First-principles data

When the reaction O-H* + Hf(MeCp)2Me(OMe) → O-Hf(MeCp)2Me* + MeOH (Hf(MeCp)2Me(OMe) = methoxo(methyl)bis(methylcyclopentadienyl)hafnium) at a full inhibitor layer of (dimethylamino)trimethylsilane (bound by SiMe3(NMe2) + H* → SiC3H9* + C2H7N; 2.8 per nm²) on OH-terminated amorphous SiO<sub>2</sub> (4.1 OH nm⁻²) (1.45 nm² cell) is calculated with optB88-vdW//r2SCAN+rVV10 (remark: not checked against measurements; one patch of a glass that a learned potential made; the slab has a lower form), the energy of the separated products relative to the separated reactants is 1.49 eV.
We ran LAK on r2SCAN geometries on an O atom (bonded to 1 In, 1 Ga and 1 Zn; 2.45 Å from the defect) at interstitial H (charge +1; as a hydroxyl; nearest metals Zn at 2.6 Å, In at 2.6 Å, In at 2.6 Å, Zn at 3.0 Å and Ga at 3.0 Å) in a-InGaZnO (In:Ga:Zn = 2:1:1) (remark: such values missed their lab check; a learned potential made the glass) and found that its oxygen-17 quadrupolar coupling C_Q is 4.95 MHz.
We ran ωB97X-D3(BJ) on gaseous SiH2⁻ (doublet, anion of: silylene) and found that its Si partial atomic charge (Hirshfeld) is -0.64 e, its Hirshfeld charge per H atom is -0.18 e, its net Hirshfeld spin population at the Si site is 0.92 and its Hirshfeld spin density on each hydrogen atom is 0.04.
We ran r2SCAN on r2SCAN+rVV10 geometries on an N atom (in C9H24HfN3; bonded to 2 C and Hf, and to Ti of the surface; one of 2 alike) of the adsorbed product of the step Hf(NEtMe)4 → Hf(NEtMe)3* + NEtMe* on clean (100)-oriented TiN surface (coverage 0.86 per nm²) (remark: the product may have lower forms) and found that its ground-state Bader charge of N is -1.31 e and its CLS_max − CLS_min for N 1s over like atoms (initial state) is 0.15 eV.
We ran r2SCAN+rVV10 on ZrO<sub>2</sub> (polar orthorhombic, No. 29) doped with Sc and V on 9.38% and 9.38% of the cation sites respectively (stress-free, one quasi-random Zr26Sc3V3O64 cell) and found that its ECN of Sc is 6.2, its average bond length l<sub>av</sub> of Sc is 2.138 Å, its ECN of Zr is 6.5, its average bond length l<sub>av</sub> of Zr is 2.133 Å, its ECN of V is 4.3 and its average bond length l<sub>av</sub> of V is 1.811 Å.
When a single gas-phase pair of neutral V and Sb atoms (lowest electronic state found, relative to the separate atoms) is calculated with scalar-relativistic ωB97M-V (remark: not checked against measurements), the V(r = 1.2 Å) is 73.74 eV, the V(r = 1.3 Å) is 48.37 eV, the V(r = 1.4 Å) is 31.78 eV, the V(r = 1.5 Å) is 20.67 eV, the V(r = 1.6 Å) is 13.25 eV and the V(r = 1.8 Å) is 4.717 eV.
We ran r2SCAN+rVV10 on HfO<sub>2</sub>:Ti (Pca2₁, Ti on 6.25% of cation sites) ((001) film at -2% biaxial strain, one quasi-random Hf30Ti2O64 cell, single domain, axis 1 the long one and 3 along the polarization as counted from fluorite) and found that its clamped-ion piezoelectric coefficient e33 is 0.68 C/m², its ion-relaxation contribution to e33 is -1.44 C/m² and its clamped-ion elastic modulus C33 is 470 GPa.
We ran DD-PBE0 on HSE06 geometries on the C<sub>Al</sub> defect in α-Al<sub>2</sub>O<sub>3</sub> (charge 0, spin 1/2, about C3 symmetry, nucleus: O with 1 C at 1.40 Å and 3 Al at 1.95 to 2.19 Å, 1.4 Å from the atom with the most spin, mean of 3 alike) and found that its Fermi contact hyperfine coupling a<sub>iso</sub> of ¹⁷O is -34.4 MHz, its ¹⁷O dipolar hyperfine coupling T (A∥ = a<sub>iso</sub> + 2T) is -11.9 MHz, its C<sub>Q</sub>(¹⁷O) is -9.34 MHz and its site spin magnetisation (Voronoi-cell integration) is 0.058 electrons.
When the reaction CH3C(CH)OH* → CH3C(C)OH* + H* on Ru/Si-terminated CsCl-type RuSi(110) is calculated with RPBE//rev-vdW-DF2, the forward activation barrier from the adsorbed reactant is 0.24 eV.
We ran ωB97M-V/C-PCM//B3LYP-D4 on Ge–O bond cleavage in Ge(OH)<sub>3</sub>-OGeH<sub>3</sub> (a cluster model of GeO<sub>2</sub>) by HF in aqueous solution (3 further explicit waters, etchant at 1 mol/L, associative path) (remark: this method missed its lab check) and found that its relative Gibbs energy of the pre-reactive complex (25 °C, separated reactants as zero) is 23.9 kJ mol⁻¹, its free energy of TS1 with respect to the isolated reactants at 25 °C (Ge–F formation with 2 H transfers) is 49.4 kJ mol⁻¹, its Gibbs energy change from the separated reactants to the first intermediate (adduct) at 25 °C is 14.8 kJ mol⁻¹, its ΔG of the second intermediate vs. separated reactants (adduct, 25 °C) is 0.9 kJ mol⁻¹, its ΔG‡ for Ge-O bond cleavage via TS3 measured from the separated reactants at 25 °C is 21.9 kJ mol⁻¹ and its Gibbs free energy change from the separated reactants to the product complex at 25 °C is 19.7 kJ mol⁻¹.
When the (Al<sub>Hf</sub> + H<sub>i</sub>) complex in HfO<sub>4</sub>Zr [Pc] (an ordered alloy, in its lowest form at each charge) is calculated with DD-r2SCAN (remark: not checked against measurements), the minimum principal component of the elastic dipole tensor for q = 0 (positive = expansive) is -9.0 eV, the intermediate principal elastic dipole component, charge 0 (sign convention: positive = expansive) is -3.6 eV and the P<sub>1</sub> in the 0 charge state (elastic dipole principal values ordered P<sub>1</sub> ≥ P<sub>2</sub> ≥ P<sub>3</sub>, positive for dilatation of the crystal) is 7.3 eV.
We ran PBE0-D3(BJ) on gaseous Bi(tBu)3 and found that its Bi-C bond distance, center to ligand is 2.320 Å, its q(Bi) of the central atom, IAO is 0.56 e and its Q<sub>Bader</sub> of the central Bi is 0.83 e.
We ran r2SCAN+rVV10 + harmonic transition-state theory on rescaled rev-vdW-DF2 geometries and vibrations on N diffusion toward the bulk at the Mo(110) surface (1.8 N atoms/nm², from its most stable site on the surface to that up to 2.15 Å deep) and found that its log₁₀[k(200 °C)/s⁻¹] is -10.0, its log₁₀[k(300 °C)/s⁻¹] is -6.0 and its log₁₀[k(400 °C)/s⁻¹] is -3.2.
We ran HSE06+D3(BJ)//r2SCAN+rVV10 on a single Cu adatom on bare bixbyite In2O3(111) (unreacted with the surface) (remark: the same calculation in r2SCAN+rVV10 missed its lab check) and found that its E<sub>bind</sub> vs. free atom (> 0 if bound) is 2.30 eV.
We ran DFT-HSE06 on interstitial H near the interface of amorphous Al2O3 on amorphous In3GaZn2O8 (0.5 Å into the amorphous In3GaZn2O8 from interface 1, bonded to 1 O at charge +1, bonded to 1 In + 1 Zn at charge -1) (remark: one site in one model; its depth differs with its charge; this method missed its lab check) and found that its effective correlation energy U (negative for negative-U behavior), charge state 0 is -3.68 eV.
When the reaction Ga(CH3)3(g) + H* → Ga(CH3)2* + CH4(g) (exchange with a surface group; the molecule's C atom bonds to the surface group's H atom, and the rest of the molecule stays on the surface) at a surface N atom on AlN(000-1) surface with hydrogen adatoms (H on three top atoms in four, 1.00 nm² cell) is calculated with transition-state theory on rev-vdW-DF2//r2SCAN+rVV10 (remark: not checked against measurements), the decadic logarithm of the rate per available site in 1/s, from the gas phase over the barrier, at 1 Torr and 1100 °C is 0.6, the decadic logarithm of the rate per available site in 1/s, from the gas phase over the barrier, at 1 Torr and 1350 °C is 0.6, the decadic logarithm of the rate per available site in 1/s, from the gas phase over the barrier, at 1 Torr and 1600 °C is 0.6, the common logarithm of the rate constant in s⁻¹ for the adsorbed reactant to cross the barrier at 1100 °C is 9.4, the common logarithm of the rate constant in s⁻¹ for the adsorbed reactant to cross the barrier at 1350 °C is 10.1 and the common logarithm of the rate constant in s⁻¹ for the adsorbed reactant to cross the barrier at 1600 °C is 10.7.
We ran HISS on low-density amorphous InGaZnO<sub>4</sub> (mass density 5.53 g/cm³) containing an H_i defect (168-atom sample no. 3, Fermi level at the conduction band minimum, against ½H2) (remark: a learned potential made the glass; not checked against measurements) and found that its lowest defect formation energy over all sites, charge state +1 is -0.48 eV and its lowest formation energy over sites at charge -1, considering only hydride configurations at -1 is 0.21 eV.
We ran DFT-r2SCAN on Hf<sub>0.5</sub>Zr<sub>0.5</sub>O<sub>2</sub>:C (Pca2₁, C on 6.25% of cation sites) (stress-free, one quasi-random Hf15Zr15C2O64 cell, uniform polarization reversal with oxygen crossing the cation planes, through Pbcm) (remark: not checked against measurements) and found that its ferroelectric switching energy barrier is 212.4 meV per formula unit, its ΔE(reversed − initial), same dopant site occupancy is -1.4 meV per formula unit and its ferroelectric polarization P<sub>s</sub> along c, half of the total reversal 2P_s is 72.3 μC/cm².
When a bilayer of H-MoSTe (Te-Mo-S from the bottom) on WSe2 midway between AbA BcB and AbA CaC stacking (sites lettered from the bottom, anions in capitals, strained to a common lattice) is calculated with optB86b-vdW (remark: not checked against measurements; sensitive to the choice of valence shells), the relative stacking energy (AbA BcB set to zero) is 12.02 meV per unit cell and the van der Waals gap (distance between facing atomic planes) is 3.513 Å.
When the removal of one surface atom as H2O(g) on initially bare amorphous HfO2, after adsorbing 15.1 HF per nm² (1.20 nm² cell) is calculated with RPBE//r2SCAN+rVV10 (remark: not checked against measurements; a rebuilt layer, which a real surface needn't reach; an upper bound; one patch of a glass that a learned potential made), the E<sub>rem</sub>, lowest value among the sites found, any ligands sourced from the surface is 0.44 eV.
When the first intermediate in the aqueous cleavage of the Si-Si bond of Si(SiH3)2(OH)-SiH3 (a cluster model of silicon) by water (helped by ethylenediamine) (3 further explicit waters, etchant at 1 mol/L, associative path; at this point: adduct) is calculated with ωB97M-V/SMD//B3LYP-D4, the Si–Si(leaving group) Wiberg bond index is 0.91, the IAO-derived charge of the silicon center is 0.77 e and the IAO charge on the leaving Si is 0.28 e.
When the La<sub>B</sub> defect in zinc-blende BP [F-43m] (in the growth that favours it most, with chemical potentials relative to the elements of -3.45 eV for La and -0.79 eV for B) is calculated with r2SCAN with HSE06 band edges (remark: not converged with the cell's size; not checked against measurements), the formation energy E<sub>f</sub> of the defect with charge +1 for a Fermi level at the top of the valence band is 8.87 eV, the formation energy E<sub>f</sub> of the defect with charge 0 for a Fermi level at the top of the valence band is 9.52 eV and the defect formation energy E^f for a mid-gap Fermi level is 9.52 eV.
We ran harmonic transition-state theory on r2SCAN+rVV10//rev-vdW-DF2 on the surface reaction CH<sub>2</sub>NH<sub>2</sub>(a) → CH<sub>2</sub>(a) + NH<sub>2</sub>(a) on Si-terminated MnP-structured RhSi(011) (axes b < a < c) (remark: the same calculation in rev-vdW-DF2 missed its lab check on barriers) and found that its log10 k<sub>f</sub>(200 °C) in s⁻¹ is 4.4, its log10 k<sub>f</sub>(300 °C) in s⁻¹ is 6.0, its log10 k<sub>f</sub>(400 °C) in s⁻¹ is 7.1 and its log10 of the reverse rate coefficient in s⁻¹ per surface site at 300 °C, for unit coverages of the reacting species is -0.1.
When a Si vacancy near the interface of SiO2 on Si(001) under 1.5% biaxial compression (2.1 Å into the Si from interface 1, at a site bonded to 4 Si) is calculated with HISS (remark: one site in one model; the same calculation in HSE06 missed its lab check), the effective correlation energy U (negative for negative-U behavior), charge state 0 is 0.25 eV and the effective correlation energy U (negative for negative-U behavior), charge state -1 is 0.41 eV.